Formula & Case & Theory & Remark & ¹⁷O quadrupole coupling constant (C_Q) [MHz] & Electric-field-gradient (EFG) asymmetry η \\
\hline
amorphous mixed oxide of indium, gallium and zinc in the atomic proportions 3:2:1 & O atom (bonded to 4 In at 2.18 to 2.23 Å), no defects, quench #8 & r²SCAN & such values missed their lab check; a learned potential made the glass & -1.92 & 0.62 \\